Calculated properties

Compound & Symmetry & Case & Method & Result \\
\hline
ordered Ge1.5Si1.5C & #156 & - & GGA-PBEsol & lattice parameter a 3.385 Å; unit-cell edge length c 12.26 Å \\
CuAu-ordered GaSb0.5As0.5 & - & - & GGA-PBE & lattice parameter a 4.231 Å; unit-cell edge length c 5.995 Å \\
ordered Ga0.5In0.5Sb & #156 & Si_Sb center (next to 3 Ga and 1 In), Si doping level: 12.5% & GGA-PBE & lattice parameter a 4.436 Å; unit-cell edge length c 7.457 Å; mean dopant-site bond length (CN = 4) 2.532 Å; change in average atomic volume -3.745 % \\
ordered W0.5Mo0.5O3 & #103 & Ta_W center, site fraction 1/4 & GGA-PBE & lattice parameter a 5.356 Å; unit-cell edge length c 8.130 Å; mean dopant-site bond length (CN = 5) 1.945 Å; change in average atomic volume 2.765 % \\
AlSb & #156 & +1% biaxial strain in the (0001) plane & GGA-PBE & lattice parameter a 4.438 Å; unit-cell edge length c 7.202 Å \\
TaNbCN & #156 & - & GGA-PBEsol & lattice parameter a 3.090 Å; unit-cell edge length c 10.59 Å \\
L12 YAl3 & Pm-3m & - & GGA-PBEsol & lattice parameter a 4.221 Å \\
Ta4WC5 & #166 & B_C center (site 2 of 3), site fraction 1/20 & GGA-PBE & lattice parameter a 3.157 Å; unit-cell edge length c 38.64 Å; mean dopant-site bond length (CN = 6) 2.250 Å; change in average atomic volume 0.391 % \\
ordered GaTe0.75Se0.25 & #164 & P_Te center (site 3 of 3), site fraction 1/18 & r²SCAN+D3(BJ) & lattice parameter a 3.989 Å; unit-cell edge length c 32.93 Å; mean dopant-site bond length (CN = 3) 2.319 Å; change in average atomic volume -2.030 % \\
ZrTaW2Si8 & #21 & - & GGA-PBEsol & lattice parameter a 8.410 Å; lattice parameter b 8.613 Å; unit-cell edge length c 4.737 Å; mass density 8.368 g/cc; mean nearest-neighbour distance 2.527 Å; mean bond length at the W site for 14-fold coordination 2.851 Å \\
TiSn3S7Se & #8 & Al_Sn center (next to 6 S), site fraction 1/6 & r²SCAN & lattice parameter a 12.55 Å; lattice parameter b 7.494 Å; unit-cell edge length c 7.037 Å; mean dopant-site bond length (CN = 6) 2.442 Å; change in average atomic volume -2.795 % \\
FeCoB & #69 & - & GGA-PBE & lattice parameter a 4.186 Å; lattice parameter b 7.031 Å; unit-cell edge length c 7.206 Å; mass density 7.866 g/cc; mean nearest-neighbour distance 2.131 Å; minimum interatomic distance 2.093 Å \\
ScNbO4 & Pmc21 & - & GGA-PBE & lattice parameter a 3.350 Å; lattice parameter b 5.380 Å; unit-cell edge length c 7.506 Å \\
YSc2N3 & #164 & Ti_Sc center, site fraction 1/8 & LDA & lattice parameter a 3.208 Å; unit-cell edge length c 7.873 Å; mean dopant-site bond length (CN = 6) 2.166 Å; change in average atomic volume -1.906 % \\
Ti3MoN2 & Imm2 & - & r²SCAN & lattice parameter a 4.167 Å; lattice parameter b 4.178 Å; unit-cell edge length c 8.596 Å; mass density 5.937 g/cc; mean nearest-neighbour distance 2.026 Å; minimum interatomic distance 1.982 Å \\
ordered Sn0.125Si0.875C & #160 & B_C center (site 7 of 8), B doping level: 12.5% & GGA-PBEsol & lattice parameter a 3.146 Å; unit-cell edge length c 63.08 Å; mean dopant-site bond length (CN = 4) 2.003 Å; change in average atomic volume 2.354 % \\